{"compound": "In2AsP", "space_group": "P3m1", "system": "Fe substituting for In (next to 1 As and 3 P), 1 in 18", "method": "DFT-PBEsol", "ΔE_sub [eV]": 1.7}
{"compound": "Ta3CN2(010) surface", "space_group": "Amm2", "system": "18.5 Å film", "method": "PET-OMAD-S (machine-learned potential)", "surface energy σ [J m-2]": 3.2}
{"compound": "rutile GeO2", "space_group": "P42/mnm", "system": "neutral O vacancy, 24-atom cell", "method": "DFT-PBE", "average outward relaxation of the first-neighbor shell around the defect [Å]": -0.036, "maximum change in position of a host atom [Å]": 0.106}
{"compound": "InGe2NbO8", "space_group": "I-4m2", "method": "DFT-PBEsol", "cell volume per atom [A^3/atom]": 11}
{"compound": "WMo2Si6(001) surface", "space_group": "C222", "system": "19.7 Å film", "method": "RPBE", "WF [eV]": 4.3}
{"compound": "scandium tantalate (ScTaO4)", "space_group": "C2/c", "system": "titanium at the scandium position (TiSc), 1 in 4", "method": "DFT-PBE", "M_tot per cell [μB]": 1, "largest on-site spin moment [μB]": 0.681}
{"compound": "In2AlN3", "space_group": "P3m1", "system": "neutral aluminum on the indium site (AlIn) (site 1 of 2), 24-atom cell, from the pure elements", "method": "DFT-r2SCAN", "energy of formation [eV]": -3.1}
{"compound": "bismuth antimonide (BiSb)", "space_group": "P2/m", "system": "(001) slab, 6.4 Å film", "method": "DFT-PBEsol", "remark": "doubtful: the gap is so narrow that the bands may be crossed or inverted", "calculated lowest direct band-gap energy E_dir [eV]": 0.069}
{"compound": "WMo3S6Se2", "space_group": "P3m1", "system": "nitrogen at the selenium position (NSe) (site 2 of 2), 25% N", "method": "PBE+D3(BJ)", "remark": "doubtful", "M_tot per cell [μB]": 0.283, "largest on-site spin moment [μB]": 0.088}
{"compound": "brookite titanium dioxide(010) surface", "space_group": "Pbca", "system": "4.6 Å film", "experiment": "TiO2 (brookite, Pbca): mean surface energy = 1 J/m² (calorimetry)", "method": "DFT (LDA)", "remark": "doubtful: it includes the strain energy of another functional's geometry", "surface energy σ [J m-2]": 1.0}
{"compound": "CdBr2", "system": "Ga substituting for Cd in a sheet, 1 in 12", "method": "DFT-r2SCAN", "M_tot per cell [μB]": 1, "largest on-site spin moment [μB]": 0.359}
{"compound": "RuCoSi2Sb2", "space_group": "R3m", "method": "SevenNet-l3i5 (machine-learned potential)", "lowest zone-center optical phonon frequency (negative if imaginary) [cm-1]": 75.69}
{"compound": "Mo2CuNiAl8", "space_group": "P4/mmm", "system": "neutral molybdenum vacancy (VMo) (next to 8 Al and 2 Ni), 24-atom cell, from the pure elements", "method": "DFT-r2SCAN", "remark": "doubtful: it includes the strain energy of another functional's geometry", "energy of formation [eV]": 3.4}
{"compound": "BiSbTe3", "space_group": "P2/m", "method": "PBE+D3(BJ)", "remark": "doubtful: the gap is so narrow that the bands may be crossed or inverted", "calculated VBM–CBM gap [eV]": 0.0}
{"compound": "MgTiAgTl", "space_group": "F-43m", "system": "(110) surface, 9.6 Å film", "method": "DFT-PBE", "surface energy σ [J m-2]": 0.8}
{"compound": "WC-type niobium nitride(11-20) surface", "system": "10.3 Å film", "experiment": "NbN (phase not stated): work function = 3.92 eV", "method": "DFT-PBE", "WF [eV]": 4.1}
{"compound": "AlSc2N3", "space_group": "Immm", "system": "(001) surface, 13.9 Å film", "method": "revPBE", "CBM depth below vacuum [eV]": 2.1}
{"compound": "Ni2GeSi(010) surface", "space_group": "Pmn21", "system": "10.7 Å film", "method": "DFT (LDA)", "WF [eV]": 4.7}
{"compound": "cubic double perovskite barium magnesium tungstate", "system": "neutral native magnesium interstitial (Mg_i), 30-atom cell", "method": "DFT-PBE", "remark": "doubtful", "M_tot per cell [μB]": 0.000, "largest on-site spin moment [μB]": 0.000}
{"compound": "Pb3Sn3S3TeSe2", "space_group": "Cm", "method": "DFT-PBE", "remark": "doubtful", "hole conductivity effective mass (directional harmonic mean) [m_0]": 0.216}
{"compound": "Hf3ZrNb4N8", "space_group": "P-6m2", "system": "neutral nitrogen vacancy (VN) (next to 3 Hf and 3 Nb), 32-atom cell, from the pure elements", "method": "DFT-PBEsol", "energy of formation [eV]": 3.1}
{"compound": "HfSeTe", "space_group": "P3m1", "system": "ultrathin sheet, 2 layers", "method": "rev-vdW-DF2", "remark": "doubtful", "WF [eV]": 5.0}
{"compound": "rock-salt BaTe", "space_group": "Fm-3m", "system": "Bi substituting for Te, 1 in 16", "method": "DFT-r2SCAN", "M_tot per cell [μB]": 1, "largest on-site spin moment [μB]": 0.450}
{"compound": "SnSiO4(100) surface", "space_group": "Pmn21", "system": "4.4 Å film", "method": "DFT-PBE", "remark": "doubtful: the gap is so narrow that the bands may be crossed or inverted", "calculated VBM–CBM gap [eV]": 0.0}